First-principles data

compound, case, theory, remark, molecular adsorption energy (negative if bound) [eV]
"amorphous SiO2 with 4.1 OH per nm², carrying the product of O-H* + Mo(C6H6)2 → O-Mo(C6H6)(C6H6·H)*", "H2 adsorbed, simulation cell cross-section 1.45 nm²", rev-vdW-DF2//r²SCAN+rVV10, not checked against measurements; one patch of a glass that a learned potential made; the precursor's own reaction is doubtful; the slab has a lower form, -0.09
bare W(110), "Mo(CO)6 adsorbed on a full inhibitor layer of hexafluoroacetylacetone (enol) (bound by Hhfac → C5HO2F6* + ½ H2; 2.0 per nm²), less one molecule per cell,, 1.48 nm² cell", optB88-vdW//r²SCAN+rVV10, not checked against measurements, -3.33
bare Cu(111), "tetrakis(dimethylamido)hafnium adsorbed on a full inhibitor layer of butylphosphonic acid (bound by BuPO3H2 → PC4H10O3* + ½ H2; 5.4 per nm²), less one molecule per cell,, 1.48 nm² cell", rev-vdW-DF2//r²SCAN+rVV10, not checked against measurements; the reference layer relaxed to a lower form, -0.46
bare (110) face of molybdenum, "MoCl5 adsorbed on a full inhibitor layer of butanoic acid (bound by nPrCOOH → C4H7O* + O* + ½ H2; 3.9 per nm²), simulation cell cross-section 1.54 nm²", optB88-vdW//r²SCAN+rVV10, "not checked against measurements; the adsorbed precursor is ionized, so this holds only at about one per cell", -1.27
clean (100) surface of TiN, "tricarbonyl(trimethylenemethane)ruthenium adsorbed on a full inhibitor layer of acetic acid (bound by AcOH → C2H3O2* + ½ H2; 5.6 per nm²), less one molecule per cell,, simulation cell cross-section 1.78 nm²", r²SCAN+rVV10, not checked against measurements, -1.07
amorphous HfO2 with 6.7 OH per nm², "dichlorobis(cyclopentadienyl)hafnium adsorbed on a full inhibitor layer of butanethiol (bound by BuSH + OH* → C4H9S* + H2O; 3.3 per nm²), 1.19 nm² cell", optB88-vdW//r²SCAN+rVV10, not checked against measurements; one patch of a glass that a learned potential made, -1.03
clean p(2×2)-reconstructed Si(100) surface with asymmetric dimers, "SiCl4 adsorbed, simulation cell cross-section 1.18 nm²", optB88-vdW//r²SCAN+rVV10, not checked against measurements, -0.55
amorphous Al2O3 with 7.2×10¹⁴ OH/cm², "dicarbonyl(methylcyclopentadienyl)(nitrosyl)molybdenum adsorbed on a full inhibitor layer of acetic acid (bound by AcOH + OH* → C2H3O2* + H2O; 5.4 per nm²), less one molecule per cell,, simulation cell cross-section 1.11 nm²", r²SCAN+rVV10, not checked against measurements; one patch of a glass that a learned potential made; the reference layer relaxed to a lower form; the slab has a lower form, -0.89